Calculations on MgZnSn$_2$O$_6$ (space group R3) with RPBE yield an E$_f$ of -1.7 eV/atom.